Computed values

Cs2MoI3Br3 (P-3m1), -1% biaxial strain in the (0001) plane | r2SCAN meta-GGA | length of lattice vector a 7.833 angstrom | c lattice constant 13.14 angstrom | crystallographic density D$_{x}$ 4.673 g cm⁻³ | mean NN distance 2.928 angstrom | smallest first-neighbour distance of iodine 2.762 angstrom | d$_{max}$ from I to its first coordination shell 2.762 angstrom
trigonal RbAgPtF$_{6}$ (P312) | DFT (PBEsol) | lowest zone-centre optic mode frequency (negative when imaginary) 28.11 cm-1 | average electronic part of the relative permittivity 2.487 | long-wavelength index of refraction (isotropic average) 1.577 | signed birefringence (n$_{ε}$ − n$_{ω}$) -0.184
LaInH6 (R-3m) | MACE-MPA-0 (machine-learned potential) (remark: without LO-TO splitting) | highest optical phonon frequency at Γ 1404 cm-1
orthorhombic Lu$_{2}$ZnGe$_{2}$ (Immm), on the lattice of Lu2ZnSi2 | r2SCAN meta-GGA | bulk elastic modulus 110 GPa
tetragonal Ca$_{2}$ZnGe$_{2}$O$_{7}$ (P$\bar{4}$2$_{1}$m) | sX-LDA | computed band gap 4.75 eV
triclinic ordered In$_{0.75}$Ga$_{0.25}$Te$_{0.25}$Se$_{0.5}$S$_{0.25}$ (P1) | SOGGA11 (remark: doubtful: it includes the strain energy of another functional's geometry) | E$_{f}$ -0.40 eV per atom
Ni2AuCuSn4 (P-3m1) | DFT (PBEsol) | electronic density of states near the Fermi level (within about 0.2 eV) 0.417 states/eV per atom | Hill shear modulus 42.67 GPa | Young's modulus (Voigt–Reuss–Hill average) 113.6 GPa | elastic stiffness coefficient c$_{11}$ 153.7 GPa | elastic stiffness coefficient c$_{12}$ 95.34 GPa | elastic stiffness coefficient c$_{13}$ 83.47 GPa
orthorhombic In$_{2}$AlBSb$_{4}$ (Amm2) | PET-MAD-S 1.6 (machine-learned potential) (remark: without LO-TO splitting) | highest optical phonon frequency at Γ 467 cm-1